reactant complex of the gas-phase oxidative addition Ir(hfac)(CO) + CH3CH2I → Ir(C2H5)(hfac)I(CO), singlet; hfac: hexafluoroacetylacetonate
functional: PW6B95-D3(BJ)//ωB97X-D3(BJ)
remark: not checked against measurements
enthalpy at 298 K with respect to the infinitely separated reactants: -165.8 kJ/mol

reaction Mo(CH2CHCH2)Cp(CO)2* → MoCp(CO)2* + CH2CHCH2* on Mo(110) precovered with 9.1 CO per nm², slab area 1.75 × 10⁻¹⁴ cm² per cell
functional: harmonic transition-state theory on RPBE//rev-vdW-DF2
remark: the barrier may be far too high, as the path may not begin at the reactant's lowest pose; may be too fast, as any rise to the separated fragments isn't counted; the reactant is unbound in this method, so this means little
log10(k_f/s⁻¹) at 200 °C: 2.6
log10(k_f/s⁻¹) at 300 °C: 4.5
log10(k_f/s⁻¹) at 400 °C: 5.9

HfO4Zr [No. 7], Si–Mg complex (Si_Hf–Mg_Hf), ordered alloy, ground-state structure in each charge state
functional: DFT-r2SCAN
remark: not checked against measurements
relaxation volume (charge state -2, electron reservoir at the VBM): 7.5 Å3
ΔV_rel (q = -2, E_F = E_C): 3.3 Å3
rate of change of the formation energy with equibiaxial tensile strain in (001), charge -2, Fermi level at the top of the valence band: -150 meV/%
strain coefficient of the formation energy for uniaxial stress along [100], tension positive, charge state q = -2, E_F = VBM: -29 meV/%

alpha-NbO2, Cu interstitial defect (Cu_i), dopant-favourable growth limit, μ_Cu − μ_Cu(elemental) = 0 eV
functional: r2SCAN with HSE06 band edges
remark: not converged with the cell's size; a lower state may be missing; not checked against measurements
energy of formation for net charge +1 with the electron chemical potential at the VBM: 2.15 eV